[DFT (PBE)] SiGe (space group P-6m2), (11-20) surface, 5.9 Å film, hydrogen-capped (remark: doubtful: it includes the strain energy of another functional's geometry): surface energy relative to the bulk and H2 molecules = 0.244 J/m²
[DFT (PBE)] germanium (Ge), (111) facet, 9.9 Å film, hydrogen-capped: surface energy relative to the bulk and H2 molecules = 0.307 J/m²
[DFT (PBE)] 3C-silicon carbide(110) surface (space group F-43m), 4.6 Å film, hydrogen-capped: surface energy relative to the bulk and H2 molecules = -0.112 J/m²
[TPSS] silicon (Si), (111) facet, 15.8 Å film, hydrogen-capped (remark: doubtful: it includes the strain energy of another functional's geometry): surface energy relative to the bulk and H2 molecules = 0.036 J/m²